DFT results

Compound & System & Method & Remark & Shortest Si-Mo distance (adsorbate Si, surface Mo) [angstrom] & Shortest Br-Si distance (adsorbate Br, surface Si) [angstrom] & d(Cl–Si) in the adsorbate [angstrom] & Longest silicon-bromine bond length in the adsorbate [angstrom] \\
\hline
SiBr₂Cl on Si-terminated Mo₃Si(110) with 11.8 O atoms per nm² preadsorbed & A = 1.35 nm² & rev-vdW-DF2 & the surface itself rearranges; the layer rearranges into a higher form than its reference, and a lower one may exist; the layer has a lower arrangement that the search missed & 2.44 & 2.40 & 2.07 & 2.62 \\